First-principles data

MgHfGeO₅ (No. 36) / PBEsol / transverse speed of sound in a polycrystal 3.313 km/s / elastic Debye temperature 482.0 K
BaAg₂Si₂ (No. 139) / r2SCAN / volume 21.8 Å³ per atom